Computed values

interstitial O near the interface of amorphous Al2O3 on amorphous InGaZnO4 (1.5 Å into the amorphous InGaZnO4 from interface 1, bonded to 1 O at charge +2, bonded to 1 Al + 1 Ga at charge -2) was studied in TASK (remark: one site in one model; a metastable level in HSE06; includes a wider rearrangement of the stack; not converged with the cell's size; its depth differs with its charge; the same calculation in HSE06 missed its lab check), where its transition level above valence band of amorphous InGaZnO4 (0/-1) equals 1.21 eV.
H_i point defect near the interface of a-SiO$_2$ on a-InGaZnO$_4$ (on the a-InGaZnO$_4$ side, 4.0 Å from interface 2, bonds: 1 O at charge +1, 1 Ga at charge -1) was studied in HISS (remark: one site in one model; a metastable level in HSE06; the same calculation in HSE06 missed its lab check), where its transition level above valence band of amorphous InGaZnO4 (0/-1) equals 2.07 eV.